Calculated properties

- a-InGaZnO4 (cooling rate 270 K/ps), metal atom (of those within 4 Å) whose 1s level changes most at interstitial H (charge +1): LAK ΔSCF on r2SCAN geometries (remark: not checked against measurements; a learned potential made the glass; without the cell's charged background, about 0.2 eV higher per unit of positive charge; some sites include a lasting rearrangement of the glass) lowest In 3d chemical shift from the mean indium binding energy in the defect-free film (8 sites where the atom is indium) -0.04 eV, In 3d binding energy minus its mean over In atoms in the defect-free film, highest of 8 sites where the atom in question is In 0.75 eV, average In 3d chemical shift for indium bonded to 5 O (3 sites, relative to the mean indium binding energy in the defect-free film) 0.40 eV, average In 3d chemical shift for indium bonded to 6 O (4 sites, relative to the mean indium binding energy in the defect-free film) 0.11 eV, Zn 2p core-level shift (CLS) averaged over 12 Zn sites and referenced to the mean Zn binding energy in the defect-free film 0.44 eV, lowest Zn 2p chemical shift from the mean zinc binding energy in the defect-free film (12 sites where the atom is zinc) -0.08 eV